aluminum antimonide, Rh atom occupying an Al lattice site
functional: DD-RSH-CAM
shortest Rh–Sb separation, defect charge +1: 2.58 Å
off-center displacement of Rh (charge state +1): 0.01 Å
shortest Rh–Sb separation, defect charge 0: 2.54 Å
off-center displacement of Rh (charge state 0): 0.29 Å
shortest Rh–Sb separation, defect charge -1: 2.62 Å
off-center displacement of Rh (charge state -1): 0.07 Å